First-principles data

DFT-r2SCAN gives SnSiO4 (Pmn21) a mean atomic volume of 9.9 Å^3/atom.